Calculated properties

1. isolated Pt adatom on Ir(111) at an A step (square microfacet): transition-state theory on RPBE with r²SCAN+rVV10's prefactor (remark: the same calculation in r2SCAN+rVV10 missed its lab check on barriers) rate per path of hopping on the terrace (25 °C) 6.8e+07 s⁻¹, rate per path of hopping on the terrace (100 °C) 5.2e+08 s⁻¹, rate per path of hopping on the terrace (250 °C) 5.3e+09 s⁻¹, rate per path of hopping on the terrace (400 °C) 1.9e+10 s⁻¹
2. p(2×2)-O on Ru(0001) at a quarter monolayer in hcp hollows, band of the C-H stretch of CH3 bonded to Al and Ru (the lower in wavenumber of 2 such; one mode per cell) at the reacting site after the step AlMe3 → AlMe2* + Me*, lateral cell size 1.0 nm²: rev-vdW-DF2 (remark: such values missed their lab check in r2SCAN+rVV10; the product may have lower forms) harmonic wavenumber 2784 cm-1
3. NiSi2, (375) surface, fluorite structure, unreconstructed, terrace ending in a whole Si-Ni-Si layer, vicinal to (111), third lowest-energy edge termination in PBEsol at midway chemical potentials, whose least coordinated atom is Ni with 4 neighbours, with 1 fewer Si atom per period than the crystal and its terraces would have: r²SCAN+rVV10 on rescaled PBEsol geometries (remark: not checked against measurements) work function 4.67 eV
4. Si28B24N54C8H10 model of amorphous SiBCN with 8 at.% hydrogen, reaction B-N + HBr → B-Br + H-N of one molecule with one B-N bond, for a typical B–N bond of 1.44 Å, with 2 N and 1 C neighbors on the attacked B and 2 B and 1 Si on the leaving N, whose other bonds make angles of 98° and 129° with this bond: r²SCAN+rVV10 (remark: barely checked against measurements; the glass is a bond-switching model; this glass's gap and easiest reactions may be those of defects; probably about 0.2 eV too low, to judge by coupled cluster on molecules; the attacked bond doesn't fully break) transition-state energy (relative to the free gas and the empty glass) 2.43 eV, activation barrier (from the molecule's lowest state beside the bond) 0.23 eV